| Formula | Case | Theory | Remark | Thermochemical threshold energy at 0 K [eV] |
|---|---|---|---|---|
| gas-phase dissociative electron attachment e⁻ + SbMe2(NHMe) → SbMe(NHMe) + CH3⁻ | - | PBE0-D3(BJ)//ωB97X-D3(BJ) | not checked against measurements | 2.46 |
| gas-phase dissociative ionization e⁻ + AcOEt → OEt⁺ (rearranged) + CH3CO + 2 e⁻ | parent molecule: ethyl acetate | CCSD(T)//ωB97X-D3(BJ) | - | 10.56 |
| the gas-phase ion-pair formation e⁻ + RuO2 → RuO⁺ + O⁻ + e⁻ | - | PBE0-D3(BJ)//ωB97X-D3(BJ) | not checked against measurements; a ground state's spin is unsure | 12.40 |
| dissociative electron attachment to gas-phase C2F3Br yielding C2F3⁻ + Br | parent molecule: bromotrifluoroethylene | CCSD(T)//ωB97X-D3(BJ) | not checked against measurements | 1.08 |
| process C2H6(g) + e⁻ → C2H5(g) + H⁺(g) + 2e⁻ | parent molecule: ethane | PBE0-D3(BJ)//ωB97X-D3(BJ) | - | 17.76 |
| gas-phase dissociative electron attachment e⁻ + CuCp(CNMe) → CuCp + CNMe⁻ (as loosely held pieces) | CNMe: methyl isocyanide | B2GP-PLYP-D3(BJ)//ωB97X-D3(BJ) | not checked against measurements | 2.54 |
| the gas-phase dissociative ionization e⁻ + MoO2ClBr → MoO2Br⁺ + Cl + 2 e⁻ | - | B2GP-PLYP-D3(BJ)//ωB97X-D3(BJ) | not checked against measurements | 13.28 |
| process SnCl2(NH2)(g) + e⁻ → SnCl(NH2)(g) + Cl⁺(g) + 2e⁻ | - | ωB97M-V//ωB97X-D3(BJ) | not checked against measurements | 14.91 |
| gas-phase dissociative electron attachment e⁻ + GaEt2Cl → GaEt2⁻ + Cl | - | PBE0-D3(BJ)//ωB97X-D3(BJ) | not checked against measurements | 3.72 |
| the gas-phase dissociative electron attachment e⁻ + SnMe(OMe)2 → Sn(OMe)2⁻ + CH3 | - | ωB97M-V//ωB97X-D3(BJ) | not checked against measurements | 0.10 |
| gas-phase dissociative electron attachment e⁻ + Ni(CO)3(PMe3) → Ni(CO)3⁻ + PMe3 | - | B2GP-PLYP-D3(BJ)//ωB97X-D3(BJ) | not checked against measurements; the double hybrid and the other functionals disagree; spin-contaminated | 1.15 |
| gas-phase ion-pair formation e⁻ + AlCl(NMe2) → Al(NMe2)⁺ + Cl⁻ + e⁻ | - | ωB97M-V//ωB97X-D3(BJ) | not checked against measurements; unsure, as CCSD(T) disagrees | 7.31 |
| process SiHF2I(g) + e⁻ → SiHFI(g) + F⁺(g) + 2e⁻ | - | B2GP-PLYP-D3(BJ)//ωB97X-D3(BJ) | not checked against measurements | 23.97 |
| Sn⁻ + Br channel of DEA to gaseous SnBr | - | CCSD(T)//ωB97X-D3(BJ) | not checked against measurements | 2.04 |
| gas-phase dissociative ionization e⁻ + CoCp → Co⁺ + Cp + 2 e⁻ | - | PBE0-D3(BJ)//ωB97X-D3(BJ) | not checked against measurements | 10.45 |
| gas-phase dissociative ionization e⁻ + ReO2(NMe2) → ReO2 + NMe2⁺ + 2 e⁻ | - | B2GP-PLYP-D3(BJ)//ωB97X-D3(BJ) | not checked against measurements; a ground state's spin is unsure; the ion is taken intact, though it has a lower isomer | 13.54 |
| dissociative electron attachment to gas-phase PtOCl yielding PtCl⁻ + O | - | CCSD(T)//ωB97X-D3(BJ) | not checked against measurements; some of this molecule's thresholds have a large triples correction; a ground state's spin is unsure | 1.66 |
| process CHFBrI(g) + e⁻ → CHFBr(g) + I⁺(g) + 2e⁻ | - | B2GP-PLYP-D3(BJ)//ωB97X-D3(BJ) | this method's mean absolute error is over its lab check's limit | 12.31 |
| the gas-phase dissociative electron attachment e⁻ + Zr(CF3)(OMe)3 → Zr(OMe)3⁻ + CF3 | - | r2SCAN-D4//ωB97X-D3(BJ) | not checked against measurements | 2.86 |
| O⁻ production by DEA to gas-phase AsO2(OH) with AsO(OH) as the neutral fragment | - | B2GP-PLYP-D3(BJ)//ωB97X-D3(BJ) | not checked against measurements | 1.43 |
| dissociative electron attachment to gas-phase NiOBr yielding NiO⁻ + Br | - | r2SCAN-D4//ωB97X-D3(BJ) | not checked against measurements; a ground state's spin is unsure | 1.74 |
| gas-phase dissociative ionization e⁻ + SiF3(Me-amd) → SiF2(Me-amd)⁺ + F + 2 e⁻ | Me-amd: N,N'-dimethylacetamidinato | ωB97M-V//ωB97X-D3(BJ) | not checked against measurements | 11.67 |
| I⁻ production by DEA to gas-phase LuI2 with LuI as the neutral fragment | - | r2SCAN-D4//ωB97X-D3(BJ) | not checked against measurements | 0.47 |
| gas-phase ion-pair formation e⁻ + Ir(CO)(CNMe) → Ir(CNMe)⁻ + CO⁺ + e⁻ | CNMe: methyl isocyanide | PBE0-D3(BJ)//ωB97X-D3(BJ) | not checked against measurements; includes a large, rough spin-orbit shift | 15.61 |
| the gas-phase ion-pair formation e⁻ + GeCl3(OMe) → GeCl2(OMe)⁺ + Cl⁻ + e⁻ | - | ωB97M-V//ωB97X-D3(BJ) | not checked against measurements | 8.31 |
| gas-phase dissociative electron attachment e⁻ + IrMe(CO)4 → Ir(CO)4⁻ + CH3 | - | ωB97M-V//ωB97X-D3(BJ) | not checked against measurements | -0.43 |
| the gas-phase dissociative ionization e⁻ + WO2(NMe2)2 → WO(NMe2)2 + O⁺ + 2 e⁻ | - | ωB97M-V//ωB97X-D3(BJ) | not checked against measurements | 20.81 |
| gas-phase dissociative ionization e⁻ + SbH2(SMe) → SbH(SMe) + H⁺ + 2 e⁻ | - | B2GP-PLYP-D3(BJ)//ωB97X-D3(BJ) | not checked against measurements | 16.14 |
| the gas-phase dissociative ionization e⁻ + SnF4 → SnF3 + F⁺ + 2 e⁻ | - | PBE0-D3(BJ)//ωB97X-D3(BJ) | not checked against measurements | 21.80 |
| gas-phase dissociative electron attachment e⁻ + AlMe3(NHMe2) → AlMe2(NHMe2) + CH3⁻ | - | PBE0-D3(BJ)//ωB97X-D3(BJ) | not checked against measurements | 3.59 |
| dissociative electron attachment to gas-phase BCl2(NH2) yielding BCl(NH2)⁻ + Cl | - | B2GP-PLYP-D3(BJ)//ωB97X-D3(BJ) | not checked against measurements | 4.53 |
| the gas-phase ion-pair formation e⁻ + SnCl2(CO) → SnCl2⁻ + CO⁺ + e⁻ | - | CCSD(T)//ωB97X-D3(BJ) | not checked against measurements | 12.58 |